Ga3Pd5 (Cmmm) was studied in DFT-r2SCAN, where its flat-surface solar absorptance equals 39 %, its quasi-static Q_LSPR (−ε1/ε2) at 633 nm equals 0.11, its R(633 nm) equals 57 %, its luminous transmittance in daylight (10 nm film) equals 22 %, its polarised reflectance contrast ΔR at 633 nm equals 3 points and its imaginary part of the interband dielectric function averaged over 800–2500 nm equals 35.1.
Cd3Pt (P4/mmm) was studied in DFT-r2SCAN, where its flat-surface solar absorptance equals 23 %, its quasi-static Q_LSPR (−ε1/ε2) at 633 nm equals 1.10, its R(633 nm) equals 75 % and its luminous transmittance in daylight (10 nm film) equals 32 %.
PdMg2Ba (Cmcm) was studied in DFT-r2SCAN, where its flat-surface solar absorptance equals 37 %, its quasi-static Q_LSPR (−ε1/ε2) at 633 nm equals 0.62, its R(633 nm) equals 61 %, its luminous transmittance in daylight (10 nm film) equals 40 %, its polarised reflectance contrast ΔR at 633 nm equals 21 points and its imaginary part of the interband dielectric function averaged over 800–2500 nm equals 33.0.
Within DFT-r2SCAN, rock-salt ThSb is found to have a flat-surface solar absorptance of 56 %, a quasi-static Q_LSPR (−ε1/ε2) at 800 nm of 0.00, a R(800 nm) of 25 % and a luminous transmittance in daylight (10 nm film) of 51 %.
Within DFT-r2SCAN, PdCu2Al6 (P-62m) is found to have a flat-surface solar absorptance of 27 %, a quasi-static Q_LSPR (−ε1/ε2) at 532 nm of 0.37, a R(532 nm) of 66 % and a luminous transmittance in daylight (10 nm film) of 16 %.
Within DFT-r2SCAN, GaRuReTi (F-43m) is found to have a flat-surface solar absorptance of 43 %, a quasi-static Q_LSPR (−ε1/ε2) at 633 nm of 0.00, a R(633 nm) of 42 %, a luminous transmittance in daylight (10 nm film) of 23 %, a polarised reflectance contrast ΔR at 633 nm of 0 points and an imaginary part of the interband dielectric function averaged over 800–2500 nm of 34.4.
Y2Se (P-3m1) was studied in DFT-r2SCAN, where its flat-surface solar absorptance equals 58 %, its quasi-static Q_LSPR (−ε1/ε2) at 633 nm equals 0.00, its R(633 nm) equals 33 %, its luminous transmittance in daylight (10 nm film) equals 42 %, its polarised reflectance contrast ΔR at 633 nm equals 4 points and its imaginary part of the interband dielectric function averaged over 800–2500 nm equals 21.3.
AuMg2 (Pnma) was studied in DFT-r2SCAN, where its flat-surface solar absorptance equals 18 %, its quasi-static Q_LSPR (−ε1/ε2) at 250 nm equals 0.94, its R(250 nm) equals 51 %, its luminous transmittance in daylight (10 nm film) equals 28 % and its polarised reflectance contrast ΔR at 250 nm equals 5 points.